Simulation summary

compound  space group  functional  result
RuVNb2  P4/mmm, tetragonal  r2SCAN  Nb 4d partial density of states at the Fermi level per eV per Nb atom 0.34; V 3d partial density of states at the Fermi level per eV per V atom 0.91; Ru 4d partial density of states at the Fermi level per eV per Ru atom 0.30
ε-Cu3Sb  -  r2SCAN  Cu 3d partial density of states at the Fermi level per eV per Cu atom 0.076; Sb 5s partial density of states at the Fermi level per eV per Sb atom 0.082; Sb 5p partial density of states at the Fermi level per eV per Sb atom 0.32
RhNi3Fe  P1, triclinic  r2SCAN  Fe 3d partial density of states at the Fermi level per eV per Fe atom 0.49; Ni 3d partial density of states at the Fermi level per eV per Ni atom 0.83; Rh 4d partial density of states at the Fermi level per eV per Rh atom 0.67
Al2Y5As  I4/mcm, tetragonal  r2SCAN  Y 4d partial density of states at the Fermi level per eV per Y atom 0.98; Al 3p partial density of states at the Fermi level per eV per Al atom 0.27; As 4s partial density of states at the Fermi level per eV per As atom 0.015; As 4p partial density of states at the Fermi level per eV per As atom 0.070
filled skutterudite LaOs4P12  Im-3  r2SCAN  La 5d partial density of states at the Fermi level per eV per La atom 0.098; La 4f partial density of states at the Fermi level per eV per La atom 0.17; Os 5d partial density of states at the Fermi level per eV per Os atom 0.35; P 3p partial density of states at the Fermi level per eV per P atom 0.24
RhCoY3  P2_1/m, monoclinic  r2SCAN  Y 4d partial density of states at the Fermi level per eV per Y atom 0.70; Co 3d partial density of states at the Fermi level per eV per Co atom 0.41; Rh 4d partial density of states at the Fermi level per eV per Rh atom 0.21
ScMnSr2O6  Fm-3m, cubic  r²SCAN+U  Sr 4d partial density of states at the Fermi level per eV per Sr atom 0.032; Mn 3d partial density of states at the Fermi level per eV per Mn atom 0.005; Sc 3d partial density of states at the Fermi level per eV per Sc atom 0.009; O 2p partial density of states at the Fermi level per eV per O atom 0.41
PuPtCd2O6  C2/m, monoclinic  r²SCAN+U  Cd 4d partial density of states at the Fermi level per eV per Cd atom 0.009; Pt 5d partial density of states at the Fermi level per eV per Pt atom 1.00; Pu 6d partial density of states at the Fermi level per eV per Pu atom 0.023; Pu 5f partial density of states at the Fermi level per eV per Pu atom 0.32; O 2p partial density of states at the Fermi level per eV per O atom 0.15
Cu2LuSi2  I4/mmm, tetragonal  r2SCAN  Lu 5d partial density of states at the Fermi level per eV per Lu atom 0.34; Lu 4f partial density of states at the Fermi level per eV per Lu atom 0.002; Cu 3d partial density of states at the Fermi level per eV per Cu atom 0.068; Si 3p partial density of states at the Fermi level per eV per Si atom 0.18
AlZn2ZrHf  Amm2, orthorhombic  r2SCAN  Hf 5d partial density of states at the Fermi level per eV per Hf atom 0.74; Zr 4d partial density of states at the Fermi level per eV per Zr atom 0.81; Zn 3d partial density of states at the Fermi level per eV per Zn atom 0.017; Al 3p partial density of states at the Fermi level per eV per Al atom 0.17
Pt9Mn2Cr  P4/mmm, tetragonal  r2SCAN  Cr 3d partial density of states at the Fermi level per eV per Cr atom 1.78; Mn 3d partial density of states at the Fermi level per eV per Mn atom 0.20; Pt 5d partial density of states at the Fermi level per eV per Pt atom 0.91
Pt8Y  I4/mmm, tetragonal  r2SCAN  Y 4d partial density of states at the Fermi level per eV per Y atom 0.14; Pt 5d partial density of states at the Fermi level per eV per Pt atom 1.10
double hexagonal close-packed Ce  -  r2SCAN  Ce 5d partial density of states at the Fermi level per eV per Ce atom 0.54; Ce 4f partial density of states at the Fermi level per eV per Ce atom 1.20
GaRu5W2B2  P4/mbm, tetragonal  r2SCAN  W 5d partial density of states at the Fermi level per eV per W atom 0.37; Ru 4d partial density of states at the Fermi level per eV per Ru atom 0.24; Ga 4s partial density of states at the Fermi level per eV per Ga atom 0.008; Ga 4p partial density of states at the Fermi level per eV per Ga atom 0.048; B 2p partial density of states at the Fermi level per eV per B atom 0.047
AgPt2RhBa6  R3, rhombohedral  r2SCAN  Ba 5d partial density of states at the Fermi level per eV per Ba atom 0.59; Rh 4d partial density of states at the Fermi level per eV per Rh atom 0.15; Pt 5d partial density of states at the Fermi level per eV per Pt atom 0.063; Ag 4d partial density of states at the Fermi level per eV per Ag atom 0.016
In4Sr3Ba2  P-3m1, trigonal  r2SCAN  Ba 5d partial density of states at the Fermi level per eV per Ba atom 0.46; Sr 4d partial density of states at the Fermi level per eV per Sr atom 0.50; In 5s partial density of states at the Fermi level per eV per In atom 0.039; In 5p partial density of states at the Fermi level per eV per In atom 0.65
InSr4Si3  Pmm2, orthorhombic  r2SCAN  Sr 4d partial density of states at the Fermi level per eV per Sr atom 0.22; In 5s partial density of states at the Fermi level per eV per In atom 0.006; In 5p partial density of states at the Fermi level per eV per In atom 0.41; Si 3p partial density of states at the Fermi level per eV per Si atom 0.12
RhPtZnAl  F-43m  r2SCAN  Rh 4d partial density of states at the Fermi level per eV per Rh atom 0.92; Pt 5d partial density of states at the Fermi level per eV per Pt atom 0.40; Zn 3d partial density of states at the Fermi level per eV per Zn atom 0.007; Al 3p partial density of states at the Fermi level per eV per Al atom 0.39
PuAu2Zn3  P6/mmm  r2SCAN  Pu 6d partial density of states at the Fermi level per eV per Pu atom 0.71; Pu 5f partial density of states at the Fermi level per eV per Pu atom 4.05; Au 5d partial density of states at the Fermi level per eV per Au atom 0.082; Zn 3d partial density of states at the Fermi level per eV per Zn atom 0.009
Ga4Ag3MgBa2  P-4m2, tetragonal  r2SCAN  Ba 5d partial density of states at the Fermi level per eV per Ba atom 0.79; Ag 4d partial density of states at the Fermi level per eV per Ag atom 0.081; Ga 4s partial density of states at the Fermi level per eV per Ga atom 0.050; Ga 4p partial density of states at the Fermi level per eV per Ga atom 0.96
Sn3In8Ag2  C2/m, monoclinic  r2SCAN  Ag 4d partial density of states at the Fermi level per eV per Ag atom 0.039; In 5s partial density of states at the Fermi level per eV per In atom 0.10; In 5p partial density of states at the Fermi level per eV per In atom 0.30; Sn 5s partial density of states at the Fermi level per eV per Sn atom 0.065; Sn 5p partial density of states at the Fermi level per eV per Sn atom 0.35
Zn3Rh2Ca2  C2/m, monoclinic  r2SCAN  Ca 3d partial density of states at the Fermi level per eV per Ca atom 0.30; Rh 4d partial density of states at the Fermi level per eV per Rh atom 0.44; Zn 3d partial density of states at the Fermi level per eV per Zn atom 0.011
Tb2Ni12P7  P-6  r2SCAN  Tb 5d partial density of states at the Fermi level per eV per Tb atom 0.40; Ni 3d partial density of states at the Fermi level per eV per Ni atom 0.54; P 3p partial density of states at the Fermi level per eV per P atom 0.27
Sn4Al2La3  C2/m, monoclinic  r2SCAN  La 5d partial density of states at the Fermi level per eV per La atom 0.64; La 4f partial density of states at the Fermi level per eV per La atom 0.13; Al 3p partial density of states at the Fermi level per eV per Al atom 0.23; Sn 5s partial density of states at the Fermi level per eV per Sn atom 0.067; Sn 5p partial density of states at the Fermi level per eV per Sn atom 0.26